Computed values

[r²SCAN] As3 Ga2 In1 in I-4m2, no. 119: lowest optical phonon at the zone centre (negative if imaginary) = 60.28 cm⁻¹, mean lattice thermal conductivity at 300 K = 20.13 W/(m K), lattice thermal conductivity across the c axis at 300 K = 22.08 W/(m K), lattice thermal conductivity along the c axis at 300 K = 16.23 W/(m K), mean lattice thermal conductivity at 300 K with a single isotope of each element = 20.32 W/(m K)
[PBEsol] Br6 Mn1 Pt1 in R-3, no. 148: net magnetic moment = 0.00 μB per atom
[GAM] S3 Sc2 in C2/m, no. 12: lowest optical phonon at the zone centre (negative if imaginary) = 68.94 cm⁻¹
[PBEsol] Al2 B2 Ca1 O7 in R32, no. 155: volume = 13.1 Å³ per atom
[PBEsol] Ba1 Ge1 O6 Te1 in P-6c2, no. 188: static dielectric constant = 9.8
[r²SCAN+D3(BJ)] ScSb3SeTe5 in Pm: hole mass (harmonic mean over directions) = 0.208 m_e
[mBEEF] MgGeO3 ilmenite, -3% uniaxial strain along [0001], other dimensions held (remark: doubtful: the differences between the cells may be largely numerical noise or rounding): energy relative to the unstrained cell = 9.221 meV/atom, uniaxial stress, positive in tension = -10.08 GPa
[PBEsol] B2 Cu2 S3 Se1 in C2, no. 5, -2% biaxial strain in the (001) plane: calculated band gap = 1.39 eV
[AM05] Ag2 In1 Pt1 in I-4m2, no. 119: calculated band gap = 0.00 eV
[SevenNet-l3i5 (machine-learned potential)] Cd4BeS5 in I-4m2 (remark: without LO-TO splitting): highest zone-center phonon frequency = 528 cm⁻¹
[LDA] O4 Pb3 Sr1 in Pm, no. 6 (remark: doubtful: it includes the strain energy of another functional's geometry): energy of mixing from PbO and SrO in the Pbcm structure = 16.54 meV/atom
[PET-MAD-S 1.6 (machine-learned potential)] Ba1 Cl5 La1 in C2/c, no. 15: volume = 27.7 Å³ per atom